## Ba3NiGe2O8 (space group P-3m1)
DFT (PBEsol) results
remark: doubtful
calculated widest gap in the density of states around E<sub>F</sub>: 1.159 eV

## ferroelectric RbH<sub>2</sub>PO<sub>4</sub>, fluorine replacing oxygen (next to 1 H and 1 P), 1 out of 16
WC results
calculated widest gap in the density of states around E<sub>F</sub>: 4.713 eV
calculated energy gap between occupied and unoccupied states: 0.000 eV

## Bi<sub>5</sub>SbS<sub>4</sub>Te<sub>5</sub> (space group Cm)
DFT-LDA results
calculated widest gap in the density of states around E<sub>F</sub>: 0.408 eV
calculated energy gap between occupied and unoccupied states: 0.408 eV

## fergusonite YNbO<sub>4</sub> (space group C2/c), lanthanum replacing niobium, 1 out of 4
AM05 results
calculated widest gap in the density of states around E<sub>F</sub>: 2.627 eV
calculated energy gap between occupied and unoccupied states: 0.482 eV
experiment: undoped YNbO4 (C2/c): optical gap 4.3 eV (luminescence excitation spectrum)

## CdZn<sub>2</sub>STe<sub>2</sub> (space group C222), neutral missing tellurium atom, 24-atom simulation cell
PBE0-1/3 results
calculated widest gap in the density of states around E<sub>F</sub>: 2.065 eV
calculated energy gap between occupied and unoccupied states: 2.065 eV

## Cu<sub>2</sub>CdSnSe<sub>3</sub>Te (space group Cm)
HSE06 hybrid DFT results
remark: doubtful
calculated widest gap in the density of states around E<sub>F</sub>: 0.576 eV

## MnCrF5 (space group C2/c), Ga substituting for Mn, 1 in 4
DD-RSH-CAM results
remark: doubtful
calculated widest gap in the density of states around E<sub>F</sub>: 2.473 eV

## LiNbO3-type ZnGeO<sub>3</sub>, cobalt replacing zinc, 1 out of 8
DD-r2SCANH results
calculated widest gap in the density of states around E<sub>F</sub>: 3.874 eV
calculated energy gap between occupied and unoccupied states: 3.874 eV
total spin magnetic moment of the cell: 3 μ_B
maximum spin magnetic moment on a single atom: 2.683 μ_B

## Fr<sub>2</sub>LuAgBr<sub>6</sub> (space group Fm-3m), neutral francium interstitial, 30-atom simulation cell
HSE06 hybrid DFT results
calculated widest gap in the density of states around E<sub>F</sub>: 3.352 eV
calculated energy gap between occupied and unoccupied states: 0.000 eV

## chalcopyrite CuGaS<sub>2</sub>
HSE06 hybrid DFT results
calculated widest gap in the density of states around E<sub>F</sub>: 2.148 eV
calculated energy gap between occupied and unoccupied states: 2.148 eV
experiment: band gap 2.43 eV (chalcopyrite, 300 K)

## Fe<sub>4</sub>OF<sub>7</sub> (space group Imm2)
HSE06 hybrid DFT results
calculated widest gap in the density of states around E<sub>F</sub>: 1.036 eV
calculated energy gap between occupied and unoccupied states: 1.036 eV
maximum spin magnetic moment on a single atom: 3.826 μ_B

## Sn<sub>2</sub>GeSi<sub>3</sub>N<sub>8</sub> (space group Cm)
DD-PBE0 results
calculated widest gap in the density of states around E<sub>F</sub>: 3.075 eV
calculated energy gap between occupied and unoccupied states: 3.075 eV